PBEsol ΔSCF on r2SCAN+rVV10 geometries predicts that a surface O atom (bonded to Si, and to Mo of the adsorbate; 0.9 Å below the adsorbate-free surface's top heavy atom) beside reacted Mo(NMe2)4 (split into C6H18MoN3 (on O) and C2H6N (on Si)) on dried amorphous SiO2, with strained, exposed Si and 1.4 free OH per nm² (coverage 0.69 per nm²) (remark: its lab check passed, but had no case like this; one small patch, and a learned potential made the glass; the surface is metastable, as it has a lower form; other products may be lower) has a core-level O 1s binding energy (from the vacuum level of the adsorbate-free surface, calibrated to one measured line) of 535.30 eV and a core-level O 1s binding-energy shift (relative to the substrate's own line) of -2.87 eV.
HSE06 ΔSCF on r2SCAN+rVV10 geometries gives a surface O atom (bonded to H and 2 Hf; 0.1 Å above the adsorbate-free surface's top heavy atom) beside reacted H2O2 (split into HO2 (on Hf) and H (on O)) on clean monoclinic HfO₂(1̄11) surface (coverage 0.76 per nm²) (remark: its lab check passed, but had no case like this; other products may be lower) a core-level O 1s binding energy (from the vacuum level of the adsorbate-free surface, calibrated to one measured line) of 537.19 eV and a core-level O 1s binding-energy shift (relative to the substrate's own line) of 1.70 eV.